Crystal; Space group; Case; Method; Strain energy [meV per atom]; Average in-plane stress (σ_xx + σ_yy)/2 (tensile > 0) [GPa]
ordered Zr0.5Hf0.5O2; P-4m2, No. 115; ε_biax = -1% in the (001) plane; DFT (PBEsol); 4.415; -6.124